Computed values

Crystal, Space group, System, Theory, Result
In2AlP2As, P3m1, -1.5% biaxial strain in the (0001) plane, GFN1-xTB (tight binding), cell volume per atom 24.1 A^3/atom
VSi, Pnma, on the lattice of TiSi, r²SCAN+rVV10, density of electronic states g(E) within roughly 0.2 eV on either side of the Fermi level 0.857 states/eV per atom